Simulation summary

We ran hybrid DFT (HSE06) on the O_i-O_i complex in alpha-quartz silicon(IV) oxide (charge 0, spin 1, about C1 symmetry) (remark: such values missed their lab check; not corrected for spin contamination; values under 150 MHz may be the supercell's) and found that its zero-field splitting D (spin-spin part only) is 57814 MHz and its size of the zero-field splitting E (spin-spin part only) is 72 MHz.
When the point defect Mo_i in monoclinic hafnium dioxide (P21/c, no. 14) (net spin 0 μB at charge 0 and 1 μB at charge -1, in a metastable form at charge 0) is calculated with hybrid DFT (HSE06) (remark: a lower electronic state was found; such energies were too low in their lab check), the vertical photoionization energy (electron release from charge -1) is 1.94 eV.
When an O atom (bonded to 1 Ga and 3 Zn; 2.93 Å from the defect) at an O vacancy (charge 0; the missing O was bonded to 2 Ga and 1 Zn; nearest metals Zn at 1.6 Å, Ga at 1.8 Å, Ga at 1.8 Å, Zn at 3.2 Å and In at 3.4 Å) in melt-quenched amorphous InGaZnO4 (quench rate 270 K/ps) is calculated with LAK on r²SCAN geometries (remark: such values missed their lab check; a learned potential made the glass; the sign means little, as η is near 1), the quadrupole coupling C_Q of ¹⁷O is -2.21 MHz.
We ran ωB97M-V//r²SCAN+rVV10 with a CCSD(T) cluster correction on the reaction H2(g) + F* → H* + HF(g) (exchange with a surface group; the two bonds swap partners) at a surface Si atom on F-terminated Si(001)-(2×1) (2.36 nm² cell) (remark: not checked against measurements) and found that its adsorption energy before reaction (negative if bound) is -0.08 eV, its reaction energy (from the separated reactants to the separated products) is 0.81 eV, its reaction energy (from the separated reactants to the adsorbed products, before desorption) is 0.44 eV and its desorption energy of the gaseous product is 0.37 eV.
When the reaction Ru(Me-amd)2* → Ru(CH3NC(CH2)NCH3)(Me-amd)* + H* on Ru(10-11) (Me-amd: N,N'-dimethylacetamidinate) is calculated with r²SCAN+rVV10//rev-vdW-DF2 (remark: the same calculation in rev-vdW-DF2 missed its lab check), the activation barrier from the adsorbed reactant is 0.19 eV.